Computed values

Compound  Space group  System  Method  Remark  Formation energy E_f [eV]
MgMnBi2S4Cl2  C2/m  neutral H interstitial, 30-atom cell, from the pure elements  PET-OMat-S (machine-learned potential)  not the ground state  1.15
ScPtZn  Cmcm, No. 63  neutral Sc-on-Zn antisite (ScZn), supercell size: 36 atoms, reference: pure elements  MACE-MPA-0 (machine-learned potential)  -  0.07
La5Ru3Ga2  I213  neutral Ru-on-La antisite (4-fold site), 40-atom cell, from the pure elements  r²SCAN  doubtful  2.06
SrPtAl₂  R3̄m, No. 166  neutral Pt-on-Al antisite (PtAl), supercell size: 32 atoms, reference: pure elements  r²SCAN  doubtful  -0.44
Y3PdIn5  P31m  neutral In vacancy (12-fold site), 27-atom cell, from the pure elements  mBEEF  doubtful: it includes the strain energy of another functional's geometry  1.78
Mn4FeGe3  P-31m  neutral Fe-on-Ge antisite, 32-atom cell, from the pure elements  AM05  doubtful: it includes the strain energy of another functional's geometry  1.49
SrHfZr₂N₄  R3m, No. 160  neutral missing Sr atom (VSr), supercell size: 32 atoms, reference: pure elements  HSE  doubtful: it includes the strain energy of another functional's geometry  0.79
Nb5Mo5Si6  P1  neutral N interstitial, 32-atom cell, from the pure elements  r²SCAN  -  0.90
Mn₄AuC₂As  P6̄m2, No. 187  neutral missing Mn atom (VMn) (site 2 of 2), supercell size: 32 atoms, reference: pure elements  N12  doubtful: it includes the strain energy of another functional's geometry  2.84
Si4Ge3Sn  Amm2  neutral Si-on-Sn antisite, 32-atom cell, from the pure elements  GGA-PBEsol  -  -0.56
In₂Ga₅As₂Sb₅  Imm2, No. 44  neutral missing Ga atom (VGa) (site 2 of 3), supercell size: 28 atoms, reference: pure elements  HSE  doubtful: it includes the strain energy of another functional's geometry  3.43
TaRh  P4/nmm, No. 129  neutral interstitial O atom (Oᵢ), in the rhodium-rich limit, using a cell of 32 atoms  r²SCAN  -  -2.51
RbAu₃Si  R3, No. 146  neutral missing Au atom (VAu), supercell size: 35 atoms, reference: pure elements  DFT-LDA  doubtful: it includes the strain energy of another functional's geometry  0.24
La₂Zn₄SnGe₃  P4̄m2, No. 115  neutral missing La atom (VLa), supercell size: 30 atoms, reference: pure elements  GGA-PBEsol  -  2.54
Ga₆As₅Sb  P3m1, No. 156  neutral missing As atom (VAs) (site 2 of 5), supercell size: 36 atoms, reference: pure elements  MACE-MPA-0+D3(BJ) (machine-learned potential)  -  2.69
BaCo₂Ga₉  P6/mmm, No. 191  neutral missing Ga atom (VGa) (2-fold site), supercell size: 24 atoms, reference: pure elements  r²SCAN+SOC  -  1.85
In7AlP4As4  Pm  neutral Al-on-P antisite (site 3 of 4), 32-atom cell, from the pure elements  DFT-LDA  doubtful: it includes the strain energy of another functional's geometry  1.91
TiNbGaC  P6̄m2, No. 187  neutral missing Ga atom (VGa) (next to 6 Ga and 6 Ti), supercell size: 32 atoms, reference: pure elements  SG4  doubtful: it includes the strain energy of another functional's geometry  3.11
Sc6AsP2Sb3  C2/m  neutral Sb-on-P antisite, 36-atom cell, from the pure elements  MACE-MPA-0 (machine-learned potential)  -  1.39
Sc₃Au₂CuZn₃  P31m, No. 157  neutral Sc-on-Au antisite (ScAu), supercell size: 27 atoms, reference: pure elements  r²SCAN  -  2.96
CaMgCu  Pbcm, No. 57  neutral interstitial Ar atom (Arᵢ), supercell size: 24 atoms, reference: pure elements  r²SCAN+D3(BJ)-ATM  -  3.25
La2ScAlO6  R3  neutral O interstitial, 30-atom cell, from the pure elements  r²SCAN  -  0.37
SnGe₄S₂Te₃  Cm, No. 8  neutral S-on-Ge antisite (SGe) (site 1 of 4), supercell size: 30 atoms, reference: pure elements  GGA-PBEsol  -  1.23
Au4In2Sb  P21/m  neutral Au vacancy (10-fold site), 28-atom cell, from the pure elements  TM  doubtful: it includes the strain energy of another functional's geometry  0.87